GaN (10-10) face with all top gallium sites singly occupied by NH2 and all top nitrogen sites singly occupied by hydrogen, S atom (in SH; bonded to H, and to Ga of the surface; accepting 2 H bonds from N, donating an H bond to N) of the adsorbed product of the step NH2* + H2S → SH* + NH3, coverage 1.01 × 10¹⁴ cm⁻² by HSE06 ΔSCF on r²SCAN+rVV10 geometries (remark: not checked against measurements; the product may have lower forms) => ΔE_B(S 2p3/2) relative to S bound to 2 H in H2S(g) -4.02 eV
hydroxylated (-111) face of monoclinic-phase HfO2 bearing 2.3 terminal and 2.3 bridging OH groups per square nanometer, O atom (in C3H7AlO; bonded to C and Al, and to Hf of the surface) of the adsorbed product of the step O-H* + O-AlMe(OiPr)* → (O)2Al(OiPr)* + CH4 (earlier: AlMe2(OiPr) monomer binds at O-H and loses Me as CH4), coverage 0.76 × 10¹⁴ cm⁻² by r²SCAN+rVV10 (remark: the product may have lower forms) => bond length d(O-C) 1.43 Å, bond length d(O-Al) 1.76 Å, O(adsorbate)-Hf(surface) bond distance 2.41 Å, height z (z = 0 at the top heavy atom of the adsorbate-free surface) 0.7 Å
F/AlN(0001) at θ = 0.75 F per surface Al, Si atom (bonded to 2 H and 2 Cl) of intact adsorbed SiH2Cl2, coverage 1.00 × 10¹⁴ cm⁻² by HSE06 ΔSCF on r²SCAN+rVV10 geometries (remark: not checked against measurements; the slab has an unscreened polarization field; at best metastable, as a reacted form is lower; a bond of the surface opens) => Si 2p3/2 binding energy shift with respect to Si bound to 2 H and 2 Cl atoms in gaseous SiH2Cl2 0.14 eV
diffusion of the pair of substitutional P and a vacancy on Si sites along the Σ5 (310)[001] symmetric tilt grain boundary in fluorite CoSi2 by DFT (r2SCAN) (remark: not checked against measurements; a lower path may exist) => E_m along [1-30] 3.22 eV
an extra Ir atom in organosilicate glass (SiCOH) with one methyl group to three Si, charge +1, Fermi level at mid-gap, mean over cells' lowest sites by PBEsol on r²SCAN geometries (remark: not checked against measurements; the glass is a bond-switching model) => insertion energy relative to bulk Ir 4.70 eV, solution energy relative to a free iridium atom -3.68 eV
the gas-phase ligand exchange SiH3I + BH3 → SiH4 + BH2I by transition-state theory with Eckart tunneling on PW6B95-D3(BJ)//ωB97X-D3(BJ) (remark: not checked against measurements) => log₁₀ of the rate coefficient in cm³ molecule⁻¹ s⁻¹ at 100 °C in the high-pressure limit -17.4, log₁₀ of the rate coefficient in cm³ molecule⁻¹ s⁻¹ at 200 °C in the high-pressure limit -16.4, log₁₀ of the rate coefficient in cm³ molecule⁻¹ s⁻¹ at 300 °C in the high-pressure limit -15.8, log₁₀ of the rate coefficient in cm³ molecule⁻¹ s⁻¹ at 400 °C in the high-pressure limit -15.3
titanium disilicide in Fddd, unsupported (111) film with a thickness of 1.24 nm, made, shortest axis a, longest axis c, slab of 20 atomic planes terminated by Si on both sides, cut 0.28 Å above the next Si plane, top face carrying an ordered H layer at 4.4 atoms nm⁻², at 300 K with current in the [1-10] direction by RPBE on rescaled r²SCAN geometries (remark: not checked against measurements) => G_ball/W 5.11 G₀/nm, ballistic conductance per unit cross-sectional area 0.316 ×10¹⁵ S/m², specific ballistic conductance (G/A) divided by its bulk value 0.515, conductivity ratio σ/σ_bulk assuming equal, constant relaxation times 0.235
interstitial O near the interface of amorphous HfO2 on amorphous Al2O3, 1.9 Å into the amorphous Al2O3 from interface 1, bonded to 1 Al + 2 Hf at charge +2, bonded to 2 Al + 1 Hf at charge -2, Fermi level at the VBM of amorphous HfO2, against O2 molecules by hybrid DFT (HSE06) (remark: one site in one model; the defect moves or rebonds away from this site; its depth differs with its charge; not checked against measurements) => E^f (q = -1) 3.46 eV
gas-phase oxidative addition Ru(cymene) + Si2H6 → Ru(cymene)(SiH3)2, cymene: p-cymene by PBE0-D3(BJ)//ωB97X-D3(BJ) (ωB97X-V for some structures) (remark: the same calculation in ωB97M-V missed its lab check on transition metals' reaction enthalpies; a species has a lower, rearranged form; a species is a high-lying triplet, not what would really form) => enthalpy change of the reaction at 298 K -177.6 kJ mol⁻¹
CuAu-I ordered In0.5Ga0.5As in P-4m2, substitutional Ag impurity at the Ga site (Ag_Ga), ordered alloy, ground-state structure in each charge state by hybrid DFT (HSE06) (remark: the spin is unsure; not checked against measurements) => hydrostatic strain-induced shift in formation energy for charge state q = 0 at ΔV/V = -1.5% 28 meV, hydrostatic strain-induced shift in formation energy for charge state q = 0 at ΔV/V = +1.5% -28 meV, change in defect formation energy at -2% biaxial strain in the (001) plane for charge state 0 161 meV, change in defect formation energy at +2% biaxial strain in the (001) plane for charge state 0 -248 meV, formation-energy shift for charge state 0 at +1% strain under uniaxial stress along [100] of the tetragonal cell -62 meV
a-In–Ga–Zn–O with cation ratio In:Ga:Zn = 10:1:1, O atom (of a hydroxyl; neighbours In at 2.14 Å (which has 6 O), In at 2.25 Å (6 O), In at 2.30 Å (6 O); H at 0.989 Å; 0.99 Å from the defect) at interstitial H (charge +1; as a hydroxyl; nearest metals In at 2.4 Å, In at 2.6 Å, In at 2.7 Å, In at 2.8 Å and In at 3.1 Å) by LAK ΔSCF on r²SCAN geometries (remark: a learned potential made the glass; without the cell's charged background, about 0.2 eV higher per unit of positive charge) => E_B(O 1s) − ⟨E_B(O 1s, defect-free film)⟩ 2.03 eV
fluorinated (10-10)-oriented wurtzite ZnO, fluorine areal density 11.9×10¹⁴ cm⁻², ligand transfer F* + Al(CH3)2(OCH3) → OCH3* + AlF(CH3)2, which hands OCH3 to a top Zn atom (originally bonded to 4 F and 1 O), 1.34 nm^2 surface supercell by RPBE//r²SCAN+rVV10 (remark: not checked against measurements; the surface is metastable, as it has a lower form) => ΔE_ads before reaction (negative if bound) -0.82 eV
amorphous Al2O3 with 7.2 OH per nm², C atom (in C16H41N4Ta; bonded to 3 H and C; one of 9 alike) of reacted Ta(NtBu)(NEt2)3 (turned into C16H41N4Ta (with H2 from the slab, on O)), coverage 0.45 per nm² by r²SCAN ΔSCF on r²SCAN+rVV10 geometries (remark: not checked against measurements; one small patch, and a learned potential made the glass; the surface is metastable, as it has a lower form; other products may be lower) => core-level C 1s binding-energy shift (relative to C bonded to 3 H and C in gaseous Ta(NtBu)(NEt2)3, a mean over 9 such atoms) -0.18 eV, initial-state part of the C 1s shift (relative to C bonded to 3 H and C in gaseous Ta(NtBu)(NEt2)3, a mean over 9 such atoms) 0.45 eV, final-state (screening) part of the C 1s shift (relative to C bonded to 3 H and C in gaseous Ta(NtBu)(NEt2)3, a mean over 9 such atoms) -0.63 eV
beta-silicon nitride, Si-Hf pair (Si_N–Hf_Si), charge -2, spin 1/2, on the N site with 3 Si at a mean 1.74 Å, about C1 symmetry, nucleus: Si with 4 N at 1.70 to 1.75 Å, 5.11 Å from the atom with the most spin by hybrid DFT (HSE06) => Voronoi spin population of the atom 0.010 electrons, l = 0 projected spin population in the atom's PAW sphere 0.001 electrons, net p-electron spin within the atom's projector augmented-wave sphere 0.002 electrons, d-projected spin magnetization within the atom's PAW sphere 0.003 electrons
In_Hf near the a-HfO2/a-InGaZnO4 interface, a-HfO2 side, 0.4 Å from interface 1, site with 6 O nearest neighbors by hybrid DFT (HSE06) (remark: one site in one model) => total spin magnetization in charge state -1 0.00 μ_B, In–O bond length, the shortest bond of the In atom, in charge state -1 2.004 Å, IAO charge on the indium atom (q = -1) 1.19 e
a-In–Ga–Zn–O with cation ratio In:Ga:Zn = 1:3:6, metal atom (of those within 4 Å) whose 1s level changes most at an O vacancy (charge +2) by r²SCAN ΔSCF (remark: not checked against measurements; a learned potential made the glass; some sites aren't minima in HSE06; some sites include a lasting rearrangement of the glass) => 1-standard-deviation spread of the Zn 2p XPS chemical shift over the 24 sites at which that atom is zinc 0.41 eV
amorphous Ga-Zn-O with Ga:Zn = 2:1, Zn atom (bonded to 4 O; 2.49 Å from the defect) at interstitial H (charge -1; as a hydroxyl; nearest metals Ga at 2.4 Å, Zn at 2.5 Å, Ga at 2.7 Å, Zn at 2.8 Å and Ga at 2.9 Å) by LAK on r²SCAN geometries (remark: such values missed their lab check; a learned potential made the glass; metals trap two of the electrons; includes a lasting rearrangement of the glass; the sign means little, as η is near 1) => C_Q(⁶⁷Zn) -31.8 MHz
amorphous In-Ga-O with In:Ga = 1:5, In atom (bonded to 6 O at 2.10 to 2.43 Å), defect-free, melt-quenched sample 7 by r²SCAN with semicore states (remark: such values missed their lab check, which had only other elements; a learned potential made the glass) => ¹¹⁵In C_Q 222 MHz
HfSiO4 in I41/amd, Al on Si's site next to Al on Si's site, in its lowest form at each charge by DD-r²SCAN (remark: not checked against measurements) => lowest principal elastic dipole moment at charge 0 (positive sign: defect expands the lattice) 5.9 eV, second-largest principal component of the elastic dipole tensor for charge state 0 (positive if the defect expands the lattice) 12.0 eV, largest eigenvalue of the defect force-dipole tensor at charge 0 (positive when the defect expands the lattice) 25.1 eV
bare Mo(110), band of the Si-Cl stretch of Cl bonded to Si (mixed with the Mo-Si stretch of Si bonded to three Cl and Mo; one mode per cell) at the reacting site after the step SiCl4 → SiCl3* + Cl*, 1.1 nm² cell by DFT (PBEsol) (remark: the product may have lower forms) => mean bond length ⟨r⟩ of the stretching bonds 2.071 Å
(101)-oriented alpha-cristobalite SiO2 with a silanol number of 4.9 OH/nm2 (all single silanols), reaction O-Si(SiCl3)Cl2* + NH3 → O-SiCl2(NH2)* + SiHCl3 (co-reactant's ligand exchange; following O-H* + Si2Cl6 → O-Si(SiCl3)Cl2* + HCl; the grafted Si is bonded to one O of the surface; SiCl3 = trichlorosilyl), slab area 1.63 nm² per cell by HSE06-D3(BJ)//r²SCAN+rVV10 => calculated pre-reaction bandgap of the thin slab with surface states included 6.80 eV, E_HOMO (slab, vs. vacuum, before reaction) -8.32 eV, energy of the slab's lowest unoccupied state relative to the vacuum level before reaction -1.52 eV, calculated thin-slab E_g at the TS including surface states 4.57 eV, calculated E_LUMO − E_HOMO of the thin slab after the step (surface states counted, any volatile product removed) 6.25 eV, E_HOMO − E_vac of the slab after the reaction step with any gaseous product removed -7.74 eV
zirconium carbide in Fm-3m, vacancy-mediated Ni diffusion, occupying the C lattice site, associated with a missing C atom by DFT (r2SCAN) => q_Bader(Ni) at the transition state -0.97 e, Ni magnetic moment at the saddle point 0 μ_B, transition-state relaxation volume 15.9 Å^3, shortest Ni-C interatomic distance at the saddle point 1.95 Å, shortest Ni-Zr interatomic distance at the saddle point 2.41 Å
the reaction Al(C2H5)2(Cp)* → Al(C2H5)(Cp)* + C2H5* on Al-terminated θ-CuAl2(001) by rev-vdW-DF2 (remark: this method missed its lab check; an adsorbate's ring lies on the surface, and has nearly left its metal) => activation energy from the adsorbed reactant 0.25 eV
a-In–Ga–Zn–O with cation ratio In:Ga:Zn = 5:1:3, mean spectrum of 8 random O atoms, non-defective cell, melt-quench realization 6, spectrum broadened by 1 eV, photon energies calibrated using the experimental ZnO peak by r²SCAN with half a core hole (remark: such values missed their lab check; a learned potential made the glass) => E_onset (O K-edge, σ = 0.25 Mb) 531.53 eV, center of mass of the O K-edge XAS spectrum between 528 and 548 eV 538.73 eV, O K-edge XAS peak position (1st of 2 peaks) 534.3 eV, O K-edge absorption peak energy (2nd of 2 peaks) 537.6 eV
addition reaction MoO2Br2 + HCOOH → MoO(HCOO)(OH)Br2 in the gas phase by ωB97M-V//ωB97X-D3(BJ) (remark: not checked against measurements) => ΔH‡ (298 K, singlet path, vs. separated reactants) 14.6 kJ mol⁻¹
gaseous SnH3(SiH3), name: trihydrido(silyl)tin by binary-encounter-Bethe (BEB) theory on G0W0 levels//ωB97X-D3(BJ) (remark: not checked against measurements) => total electron impact ionisation cross-section at 100 eV 9.24 Å², total electron impact ionisation cross-section at 200 eV 6.66 Å², total electron impact ionisation cross-section at 500 eV 3.62 Å², total electron impact ionisation cross-section at 1000 eV 2.13 Å²
Zn_Hf near the a-HfO2/a-In3GaZn2O8 interface, a-HfO2 side, 1.7 Å from interface 2, site with 6 O nearest neighbors by DFT (r2SCAN) (remark: one site in one model; a metastable level in HSE06; involves a charge at which the stack's own anions bond to each other; the same calculation in HSE06 missed its lab check) => thermodynamic transition level ε(+1/0) relative to the valence band maximum of amorphous In3GaZn2O8 0.18 eV, thermodynamic transition level ε(0/-1) relative to the valence band maximum of amorphous In3GaZn2O8 0.88 eV
amorphous In-Ga-Zn oxide (In:Ga:Zn = 1:1:2), O atom (bonded to 2 Ga and 1 Zn; 2.51 Å from the defect) at interstitial H (charge -1; as H on metal; nearest metals Zn at 1.7 Å, Ga at 1.7 Å, Zn at 2.6 Å, Ga at 3.2 Å and In at 3.3 Å) by LAK on r²SCAN geometries (remark: such values missed their lab check; a learned potential made the glass; usually not the lowest form at this charge; includes a lasting rearrangement of the glass) => oxygen-17 quadrupolar coupling C_Q 5.01 MHz
amorphous In-Zn-O with In:Zn = 1:2, O atom (neighbours Zn at 1.94 Å (which has 4 O), Zn at 2.03 Å (3 O), In at 2.11 Å (5 O), Zn at 2.22 Å (5 O); 3.25 Å from the defect) at an O vacancy (charge 0; the missing O was bonded to 3 In and 2 Zn; nearest metals Zn at 1.6 Å, In at 1.9 Å, In at 2.4 Å, Zn at 2.4 Å and In at 2.7 Å) by LAK with a full core hole on r²SCAN geometries (remark: such values missed their lab check; a learned potential made the glass; includes a lasting rearrangement of the glass) => O K-edge onset energy relative to that of the same atom in the defect-free cell -0.76 eV, shift of the intensity-weighted mean energy of the O K-edge absorption vs. the same atom with the defect absent 0.19 eV
surface reaction H2* + Br* → HBr* + H* on the Si-terminated Mo5Si3(110) surface by optB88-vdW//rev-vdW-DF2 (remark: not checked against measurements) => ΔE_r (each adsorbed species calculated separately) 1.05 eV
Ru2Al3 in I4/mmm, vacancy-mediated Ga diffusion, occupying the Al lattice site, associated with a missing Al atom by optB86b-vdW on r²SCAN geometries (remark: not checked against measurements) => solute–vacancy binding energy (positive = attractive) 0.06 eV
Cu2Al3 in P-3m1, anti-site disordering, long-range atomic order 0.75, ordered limit 1, random limit 0 by DFT (PBEsol) (remark: a cell changed shape, which a film might not allow) => density of states at the Fermi level 0.30 states/(eV atom), E − E_perfect per atom 0.069 eV/atom